First-principles data

1. rock-salt CaO (Fm-3m), -0.8% uniaxial strain along [111]: GLLB-SC CBM effective mass 0.63 m₀ [lab value: unstrained CaO (phase not stated): electron mass 0.68 m_e (700 to 800 K, polaron, Hall mobility)]
2. Al₂WTi (P4/mmm): DFT (PBEsol) density ρ 7.709 g/cm3, mean nearest-neighbor separation 2.732 angstrom, lattice parameter a 2.732 angstrom, length of lattice vector c 8.245 angstrom, average of the 12 shortest interatomic distances from the W site 2.788 angstrom
3. chalcopyrite-type LiPN₂, under uniaxial strain of +2% in the [100] direction: HSE06@PBE calculated electronic band gap 5.13 eV
4. gamma-AlTi, under uniaxial strain of +2% in the [110] direction: DFT (PBEsol) N(E) within ~0.2 eV of E_F 0.905 states/eV per atom, mean Fermi velocity ⟨v_F⟩ 3.717 10⁵ m/s, Drude ħω_p (rms average over x, y and z) 4.889 eV, orientationally averaged ρλ figure of merit 8.678 10⁻¹⁶ Ω m², E_strained − E_unstrained 2.605 meV per atom, applied uniaxial stress (σ > 0 for tension) 2.517 GPa